First-principles data

monoclinic MnBaAs₂O₈ [C2/m, #12]
functional: MACE-MPA-0 (machine-learned potential)
remark: without LO-TO splitting
highest zone-center phonon: 830 cm-1